First-principles data

Task: estimate the r2SCAN+rVV10 result for Be$_{3}$Ni$_{2}$Y (No. 191).
Answer: magnetic moment 0.00 μB/atom

Task: estimate the hybrid DFT (HSE06) result for RaLiF$_{3}$ (No. 221).
Answer: magnetic moment 0.00 μB/atom

Q: What does hybrid DFT (HSE06) give for CuPt-ordered GaInAs$_{2}$ (No. 160)?
A: The magnetic moment is 0.00 μB/atom.

Task: estimate the DFT (r2SCAN) result for Pd$_{2}$CaH$_{2}$ (No. 191).
Answer: magnetic moment 0.00 μB/atom